First-principles data

4-atom Ag cluster on hydroxylated monoclinic HfO2(-111), with 2.3 terminal OH and 2.3 bridging OH per nm², without surface reaction
functional: rev-vdW-DF2
remark: the same calculation in r2SCAN+rVV10 missed its lab check
E(heaped or upright) − E(flat-lying): 0.22 eV

cluster of 4 Pd atoms on a MoTe2 monolayer, without surface reaction
functional: r2SCAN+rVV10
remark: this method missed its lab check; rests on an intact structure that is metastable against reacting with the surface
E(heaped or upright) − E(flat-lying): -0.04 eV

clean RuO2(110) surface with an adsorbed Ni_4 cluster, without surface reaction
functional: DFT (PBEsol)
remark: the same calculation in r2SCAN+rVV10 missed its lab check; the program warned about an electronic state; the slab's magnetism may be an artefact
E(heaped or upright) − E(flat-lying): 0.61 eV

a 6-atom Bi cluster on bare TiC(100), unreacted with the surface
functional: r2SCAN+rVV10
remark: this method missed its lab check; a larger cell may hold a lower, longer shape
E(heaped or upright) − E(flat-lying): 0.86 eV

6-atom Sb nanocluster on a single-layer 1T-HfS2 nanosheet, without surface reaction
functional: rev-vdW-DF2
remark: the same calculation in r2SCAN+rVV10 missed its lab check; the flat form isn't level
E(heaped or upright) − E(flat-lying): -1.40 eV

clean IrO2(110) surface with an adsorbed Rh_4 cluster, without surface reaction
functional: RPBE
remark: the same calculation in r2SCAN+rVV10 missed its lab check; may include a change of the surface itself; the thin slab distorts
E(heaped or upright) − E(flat-lying): 0.45 eV

clean RuAl(110) surface with an adsorbed Re_5 cluster, without surface reaction
functional: r2SCAN+rVV10
remark: this method missed its lab check; the slab's magnetism may be an artefact
E(heaped or upright) − E(flat-lying): 0.25 eV

cluster of 3 Pt atoms on a MoSe2 monolayer, without surface reaction
functional: DFT (PBEsol)
remark: the same calculation in r2SCAN+rVV10 missed its lab check
E(heaped or upright) − E(flat-lying): -0.86 eV